First-principles data

Task: estimate the r2SCAN+rVV10//rev-vdW-DF2 result for the reaction SiH2I2* → SiH2I* + I* on Si-terminated IrSi(011) (axes b < a < c) precovered with 4.4 PF3 per nm² (cell cross-section 1.57 nm^2) (remark: not checked against measurements; an adsorbed state may be short-lived).
Answer: reaction energy (each species adsorbed separately) -0.49 eV

Task: estimate the DD-r2SCAN result for B on Si's site next to P on Si's site in Si2N2O (Cmc21) (in its lowest form at each charge) (remark: the pair may not be bound; not checked against measurements).
Answer: transition level above valence band (0/-2) 6.27 eV, pressure coefficient of the transition level's height above the valence band (0/-2) 26 meV/GPa and pressure coefficient of the transition level's depth below the conduction band (0/-2) 37 meV/GPa

Task: estimate the ωB97M-V//ωB97X-D3(BJ) result for the gas-phase reaction Hf(CH3O)(MeCp)2(CH3) + cyclo[OSiH2OSiH2OSiH2] → Hf(OSiH2OSiH2OSiH2CH3)(CH3O)(MeCp)2 (second reactant: a molecular model of a siloxane ring of three Si; surface modeled: silica) (remark: not checked against measurements; part of the path wasn't followed, so the barrier may be higher).
Answer: transition-state enthalpy at 298 K (relative to the separated reactants, singlet path) 79.0 kJ/mol

Task: estimate the RPBE//r2SCAN+rVV10 result for the reaction N-H* + FeCp2 → N-Fe(C5H5)* + CpH (first ligand exchange) on β-phase Si3N4(0001) with surface group densities of 6.0 nm⁻² (NH2) and 6.0 nm⁻² (NH) (periodic surface cell, 1.50 nm²) (remark: r2SCAN+rVV10 missed its lab check on barriers; a spin crossing wasn't calculated; its electronic state is in doubt).
Answer: activation barrier (from the adsorbed state) 3.75 eV, transition-state energy (relative to the separated reactants) 3.99 eV, reverse barrier (from the adsorbed products) 1.45 eV and overall barrier (largest rise from any state to a later one, desorption included) 3.99 eV